Simulation summary

With PBE with harmonic transition-state theory and trapping, we obtain for H in Cu–8 ppm Ti at 160 °C a log10 of the apparent diffusion coefficient in m²/s of -10.49 and a log10 of the permeability P in mol m^-1 s^-1 Pa^-0.5 of -16.17.